DFT results

1. Sr2Cu2AsP in P-6m2: r²SCAN per-atom electron population of the occupied Cu(3d) states 9.8, copper 3d band centre (filled states only, Fermi level at zero) -3.51 eV, per-atom electron population of the occupied As(4s) states 1.7, arsenic 4s band centre (filled states only, Fermi level at zero) -11.47 eV, per-atom electron population of the occupied As(4p) states 4.7, arsenic 4p band centre (filled states only, Fermi level at zero) -3.28 eV
2. LiLaSb2 in P4/nmm, no. 129: r²SCAN+rVV10 per-atom electron population of the occupied Sb(5p) states 3.8, antimony 5p band centre (filled states only, Fermi level at zero) -1.87 eV
3. Ra2MnSi2O7 in P-42_1m, no. 113: r²SCAN+U per-atom electron population of the occupied Mn(3d) states 5.2, occupied Mn 3d band center relative to the valence band maximum -2.15 eV, per-atom electron population of the occupied Si(3p) states 0.9, occupied Si 3p band center relative to the valence band maximum -4.80 eV, per-atom electron population of the occupied O(2p) states 5.3, occupied O 2p band center relative to the valence band maximum -3.23 eV
4. MgNb2Co2 in P4/mbm: r²SCAN per-atom electron population of the occupied Nb(4d) states 4.6, niobium 4d band centre (filled states only, Fermi level at zero) -2.50 eV, per-atom electron population of the occupied Co(3d) states 7.8, cobalt 3d band centre (filled states only, Fermi level at zero) -2.29 eV
5. GdY3Ni4 in Pm: r²SCAN per-atom electron population of the occupied Gd(5d) states 2.3, gadolinium 5d band centre (filled states only, Fermi level at zero) -2.04 eV, per-atom electron population of the occupied Gd(4f) states 7.0, gadolinium 4f band centre (filled states only, Fermi level at zero) -5.09 eV, per-atom electron population of the occupied Y(4d) states 2.1, yttrium 4d band centre (filled states only, Fermi level at zero) -1.99 eV
6. CaCuSn2 in Cmcm, no. 63: r²SCAN per-atom electron population of the occupied Cu(3d) states 9.7, copper 3d band centre (filled states only, Fermi level at zero) -3.69 eV, per-atom electron population of the occupied Sn(5s) states 1.6, tin 5s band centre (filled states only, Fermi level at zero) -7.49 eV, per-atom electron population of the occupied Sn(5p) states 3.1, tin 5p band centre (filled states only, Fermi level at zero) -3.13 eV
7. Ni4GaB in Immm, no. 71: r²SCAN per-atom electron population of the occupied B(2p) states 2.8, boron 2p band centre (filled states only, Fermi level at zero) -5.53 eV
8. C15H13Br2CoN5S in P-1, no. 2: r²SCAN+rVV10 per-atom electron population of the occupied Co(3d) states 7.3, occupied Co 3d band center relative to the valence band maximum -2.10 eV, per-atom electron population of the occupied C(2p) states 2.7, occupied C 2p band center relative to the valence band maximum -5.58 eV, per-atom electron population of the occupied N(2p) states 2.8, occupied N 2p band center relative to the valence band maximum -5.81 eV